Sn5HfSe12 (C2)
functional: r²SCAN
CBM effective mass: 0.44 m_e

Ag2ZnSnS4 (Pc)
functional: HSE
CBM effective mass: 0.18 m_e

W4Zn3CdO16 (P2)
functional: r²SCAN
remark: doubtful: two programs disagree under PBEsol
CBM effective mass: 1.58 m_e

HfGeO4 (I41/amd)
functional: r2SCAN+D3(BJ)-ATM
CBM effective mass: 0.47 m_e

Ga4ScN5 (I-4m2)
functional: MS-PBEl
CBM effective mass: 0.19 m_e

InFrS2 (C2/c)
functional: GGA-PBEsol
CBM effective mass: 0.28 m_e

Cu2ScLuO4 (P-3m1)
functional: EV93
CBM effective mass: 1.04 m_e

ScAcTeO6 (P312)
functional: LMBJ
CBM effective mass: 0.90 m_e

K3CsS2 (P-4m2)
functional: GGA-PBEsol
CBM effective mass: 0.35 m_e

Ba4Po3Te (Pm-3m)
functional: HSE
CBM effective mass: 0.36 m_e

ZnCd2Al2Te6 (P1)
functional: r2SCAN+SOC
CBM effective mass: 0.17 m_e

CsNbCl6 (R-3m)
functional: GGA-PBEsol
CBM effective mass: 1.03 m_e

LiNa2SbS4 (P-42m)
functional: TM
CBM effective mass: 0.73 m_e

Mg3Te2S (Cc)
functional: r2SCAN+D4
CBM effective mass: 0.22 m_e

GaKSi (P-6m2)
functional: AK13
remark: doubtful
CBM effective mass: 0.39 m_e

Lu2MgSiO6 (I4/m)
functional: MS-PBEl
CBM effective mass: 0.74 m_e

KICl2 (P63/mmc)
functional: SCAN+rVV10
CBM effective mass: 0.81 m_e

BiGaTeSe (Cm)
functional: r²SCAN
remark: doubtful
CBM effective mass: 0.15 m_e

Cu2SrBaS2F2 (P4mm)
functional: optB86b-vdW
CBM effective mass: 0.33 m_e

CdSnGeZnO4 (Pm)
functional: rSCAN
CBM effective mass: 0.33 m_e

CsSiH2 (C2)
functional: GGA-PBEsol
remark: doubtful
CBM effective mass: 0.51 m_e

CuPtPS2 (Cmc21)
functional: HSE
remark: doubtful
CBM effective mass: 0.34 m_e

AlNaS2 (I-42d)
functional: PBEsol+SOC
CBM effective mass: 0.28 m_e

IrLiRb2Cl6 (I4/m)
functional: GGA-PBEsol
remark: doubtful
CBM effective mass: 0.79 m_e

AlInCu2S2Se2 (P1)
functional: r²SCAN
CBM effective mass: 0.15 m_e

MgLi2C2O6 (R-3m)
functional: EV93
CBM effective mass: 1.06 m_e

SnIn2HgI4 (C2/m)
functional: r2SCAN+SOC
CBM effective mass: 0.30 m_e

AuSbO4 (C2/c)
functional: GGA-PBEsol
remark: doubtful
CBM effective mass: 0.86 m_e

ScYNa2SeS3 (Pm)
functional: r²SCAN
remark: doubtful
CBM effective mass: 0.67 m_e

GaAl6As7 (R3m)
functional: LDA
CBM effective mass: 0.11 m_e

Zn3In3As2PTe3 (Cm)
functional: HISS
CBM effective mass: 0.09 m_e

ZnAg2SiSe2S2 (Pc)
functional: r²SCAN
CBM effective mass: 0.18 m_e